Computed values

When Bi2Po2Te (R-3m) (temperature: 300, doping: 20) is calculated with a constant relaxation time in r2SCAN with spin-orbit coupling, the CRTA Seebeck coefficient α at an n-type carrier density of 10²⁰ cm⁻³ and 300 K is -93 μV/K and the Seebeck coefficient at 300 K and a hole concentration of 10²⁰ cm⁻³ in the constant relaxation time approximation is 115 μV/K. When Bi3HfPbPt4Y3 (P-43m) (temperature: 300, doping: 20) is calculated with a constant relaxation time in r2SCAN with spin-orbit coupling, the CRTA Seebeck coefficient α at an n-type carrier density of 10²⁰ cm⁻³ and 300 K is -72 μV/K and the Seebeck coefficient at 300 K and a hole concentration of 10²⁰ cm⁻³ in the constant relaxation time approximation is 78 μV/K.